First-principles data

## CdSnO2 (cadmium tin oxide) (P4mm)
PBE+D3(BJ) results
cell parameter a: 3.935 angstrom
c-axis length: 4.352 angstrom
ρ_calc: 6.483 g cm⁻³
average distance from each atom to its closest neighbor: 2.207 angstrom

## SiC (P-6m2), +1% [1-100] uniaxial strain
rev-vdW-DF2 results
min. optical phonon freq. at Γ (imag. as negative): 62.86 1/cm

## LuY2Ni3Sb3 (P3m1), +2% uniaxial strain along [11-20]
PBE results
calculated bandgap energy: 0.17 eV

## rocksalt YbSe (Fm-3m), +3% equibiaxial strain in (001)
PBEsol results
remark: 4f levels left out
strain energy: 19.29 meV per atom
average in-plane stress (tensile positive): 3.927 GPa

## PbCdSSe (R3m)
PBEsol results
m_e*: 0.21 m_e

## TaVO5 (P2/m)
PBEsol results
avg. NN distance at the V site (6 neighbors): 1.902 angstrom

## rocksalt AgF (Fm-3m), +1.2% [001] uniaxial strain
optB88-vdW results
remark: doubtful
min. optical phonon freq. at Γ (imag. as negative): 151.9 1/cm

## La2CuVS6 (lanthanum copper vanadium sulfide) (Fm-3m)
PBEsol results
DOS near E_F (about ±0.2 eV): 0.555 states/eV per atom
spin polarization around the Fermi energy: 50.77 %
highest spin magnetic moment among all atomic sites: 0.705 μB